Calculated properties

Task: estimate the r2SCAN+rVV10 shifted to the HSE06 gap result for RbGeH in #11.
Answer: refractive index n along [100] at λ = 589 nm 2.27, refractive index n for 589 nm light polarised normal to (001) 2.74 and refractive index along the b axis at 589 nm 4.77

Task: estimate the r2SCAN shifted to the HSE06 gap result for Er2CF2 in P-3m1.
Answer: ordinary index n_o at 589 nm (E ⊥ c) 3.16 and refractive index n in the crystallographic c direction at λ = 589 nm 2.46

Task: estimate the r2SCAN+rVV10 shifted to the HSE06 gap result for C7H7Ag2BrO8S in #2.
Answer: index of refraction at 589 nm for light polarized 47° from the c-axis 1.64, index of refraction at 42° to the a-axis for a wavelength of 589 nm 1.94 and refractive index at 589 nm in a direction 37° from the b axis 1.99

Q: What does r2SCAN+rVV10 shifted to the HSE06 gap give for RaSeS2 in #113?
A: The ordinary index n_o at 589 nm (E ⊥ c) is 2.64 and the refractive index n in the crystallographic c direction at λ = 589 nm is 2.54.

Task: estimate the r2SCAN+rVV10 shifted to the HSE06 gap result for Rb3Sc3HfS8 in #166.
Answer: ordinary index n_o at 589 nm (E ⊥ c) 2.52 and refractive index n in the crystallographic c direction at λ = 589 nm 2.28

Q: What does r2SCAN+U shifted to the HSE06 gap give for La3Cr2AmV2O12 in #3?
A: The index of refraction at 589 nm for light polarized 20° from the c-axis is 2.12, the refractive index along the b axis at 589 nm is 2.55 and the index of refraction at 20° to the a-axis for a wavelength of 589 nm is 2.75.

Task: estimate the r2SCAN+rVV10 shifted to the HSE06 gap result for NaLi2VSe4 in I-42m.
Answer: ordinary index n_o at 589 nm (E ⊥ c) 3.15 and refractive index n in the crystallographic c direction at λ = 589 nm 3.33

Task: estimate the r2SCAN+rVV10 shifted to the HSE06 gap result for Ag2CdSnSe2S2 in C2.
Answer: refractive index along the b axis at 589 nm 2.72, index of refraction at 589 nm for light polarized 9° from the c-axis 2.73 and refractive index nearly perpendicular to (100) at a wavelength of 589 nm 2.99

Q: What does r2SCAN shifted to the HSE06 gap give for GaVO4 in #30?
A: The refractive index n along [100] at λ = 589 nm is 2.67, the refractive index along the b axis at 589 nm is 2.72 and the refractive index n in the crystallographic c direction at λ = 589 nm is 2.38.

Q: What does r2SCAN+rVV10 shifted to the HSE06 gap give for Ag3TaTe2Se2 in Cmm2?
A: The refractive index n along [100] at λ = 589 nm is 3.01, the refractive index along the b axis at 589 nm is 2.86 and the refractive index n in the crystallographic c direction at λ = 589 nm is 2.87.

Task: estimate the r2SCAN+U shifted to the HSE06 gap result for Ba2ZrWO6 in #139.
Answer: ordinary index n_o at 589 nm (E ⊥ c) 2.55 and refractive index n in the crystallographic c direction at λ = 589 nm 2.71

Task: estimate the r2SCAN shifted to the HSE06 gap result for CoAsP in #14.
Answer: refractive index nearly perpendicular to (100) at a wavelength of 589 nm 4.91, refractive index along the b axis at 589 nm 4.86 and index of refraction at 589 nm for light polarized 9° from the c-axis 5.16

Task: estimate the r2SCAN shifted to the HSE06 gap result for KZn4As2P in #123.
Answer: ordinary index n_o at 589 nm (E ⊥ c) 3.63 and refractive index n in the crystallographic c direction at λ = 589 nm 3.56

Q: What does r2SCAN shifted to the HSE06 gap give for KCd(OCN)3 in #62?
A: The refractive index n along [100] at λ = 589 nm is 1.70, the refractive index along the b axis at 589 nm is 1.50 and the refractive index n in the crystallographic c direction at λ = 589 nm is 1.81.

Task: estimate the r2SCAN+rVV10 shifted to the HSE06 gap result for La2SnI8 in #12.
Answer: index of refraction at 589 nm for light polarized 36° from the c-axis 2.37, refractive index along the b axis at 589 nm 2.57 and index of refraction at 40° to the a-axis for a wavelength of 589 nm 2.65

Task: estimate the r2SCAN+rVV10 shifted to the HSE06 gap result for C15H12N4 in #2.
Answer: refractive index nearly perpendicular to (100) at a wavelength of 589 nm 1.53, index of refraction at 589 nm for light polarized 6° from the c-axis 1.85 and refractive index along the b axis at 589 nm 2.09

Task: estimate the r2SCAN shifted to the HSE06 gap result for RbZnScF6 in #74.
Answer: refractive index n along [100] at λ = 589 nm 1.45, refractive index along the b axis at 589 nm 1.43 and refractive index n in the crystallographic c direction at λ = 589 nm 1.44

Q: What does r2SCAN+U shifted to the HSE06 gap give for K3CoF6 in #12?
A: The index of refraction at 49° to the a-axis for a wavelength of 589 nm is 1.46, the refractive index along the b axis at 589 nm is 1.47 and the index of refraction at 589 nm for light polarized 16° from the c-axis is 1.47.

Q: What does r2SCAN+U shifted to the HSE06 gap give for Sr2FeWO6 in #2?
A: The refractive index at 589 nm in a direction 35° from the b axis is 2.42, the index of refraction at 19° to the a-axis for a wavelength of 589 nm is 2.46 and the index of refraction at 589 nm for light polarized 47° from the c-axis is 2.64.

Task: estimate the r2SCAN shifted to the HSE06 gap result for K2(H2O2)(C2O4) in C2/c.
Answer: index of refraction at 589 nm for light polarized 35° from the c-axis 1.52, refractive index along the b axis at 589 nm 1.56 and index of refraction at 18° to the a-axis for a wavelength of 589 nm 1.59

Task: estimate the r2SCAN shifted to the HSE06 gap+SOC result for Sr2SeAt2 in #164.
Answer: ordinary index n_o at 589 nm (E ⊥ c) 2.26 and refractive index n in the crystallographic c direction at λ = 589 nm 2.27

Q: What does r2SCAN+rVV10 shifted to the HSE06 gap give for C13H11BrO2 in #4?
A: The refractive index along the b axis at 589 nm is 1.60, the index of refraction at 14° to the a-axis for a wavelength of 589 nm is 1.92 and the index of refraction at 589 nm for light polarized 17° from the c-axis is 2.34.

Q: What does r2SCAN shifted to the HSE06 gap give for Cs2AgF8 in C2/m?
A: The refractive index along the b axis at 589 nm is 1.04, the index of refraction at 589 nm for light polarized 25° from the c-axis is 1.29 and the index of refraction at 41° to the a-axis for a wavelength of 589 nm is 2.51.

Q: What does r2SCAN+rVV10 shifted to the HSE06 gap give for C7H10N2O2 in #2?
A: The refractive index at 589 nm in a direction 26° from the b axis is 1.50, the refractive index nearly perpendicular to (100) at a wavelength of 589 nm is 1.81 and the index of refraction at 589 nm for light polarized 19° from the c-axis is 1.90.